{"formula": "bare W(110) slab", "case": "surface W atom (bonded to 10 W, and to C of the adsorbate; 0.1 Å above the adsorbate-free surface's top heavy atom; one of 2 alike) beside reacted CO2 (split into CO (on W) and O (on W)), 0.88 nm⁻² coverage", "xc": "r²SCAN on r²SCAN+rVV10 geometries", "remark": "other products may be lower", "Bader charge of W (ground state) [e]": 0.31, "Bader charge of W (with the core hole, counting its charge) [e]": -0.27, "range of the initial-state W 4f7/2 shifts over the like atoms (highest less lowest) [eV]": 0.14}